DFT results

purple plague in Fm-3m; PBEsol on r2SCAN geometries; formation energy from the elements -0.45 eV per atom; vs experiment: formation enthalpy = -30.2 kcal/mol, or -0.437 eV/atom (298 K)